DFT results

[HSE] trigonal Sc2HfIr2 (space group P-3m1, #164), ε_[11-20] = +1.5%, uniaxial: density of states within about 0.2 eV of the Fermi level = 0.506 states/eV per atom, energy relative to the unstrained cell = 1.848 meV/atom, uniaxial stress, positive in tension = 1.931 GPa
[LAK] PtAu (space group Pm-3m): density of states within about 0.2 eV of the Fermi level = 0.828 states/eV per atom, mean Fermi velocity = 4.394 10⁵ m/s
[vdW-DF-C09] monoclinic VW2CN2 (space group C2, #5): density of states within about 0.2 eV of the Fermi level = 0.348 states/eV per atom
[DFT-LDA] HfIrRhSn (space group I-4m2): density of states within about 0.2 eV of the Fermi level = 0.454 states/eV per atom, mean Fermi velocity = 2.439 10⁵ m/s